DFT-r2SCAN run on KTaB2O6 (Pmn21) finished: E_f = -2.8 eV atom⁻¹